DFT results

- HgY (Pm-3m): PET-OMAD-S (machine-learned potential) (remark: without LO-TO splitting) highest-frequency Γ mode without LO–TO splitting 100 cm⁻¹
- Ni₃Pt₃Fe₂ (P4mm), (001) plane strained biaxially by -1%: PBEsol magnetic moment 1.13 μB/atom
- SnGeSe2 (Pmc21): HSE06 computed minimum vertical band gap 1.437 eV
- K5NaS3 (P-62m): B3LYP computed minimum vertical band gap 2.720 eV